- AsLi2NaO4 in Pmn2_1: r2SCAN effective mass of holes in the b direction 4.6 m0, m_h* (∥ a) 5.7 m0, hole effective mass along c 10 m0
- OPdSc3 in Cmcm: r2SCAN electron population outside the atomic regions per formula unit 0.21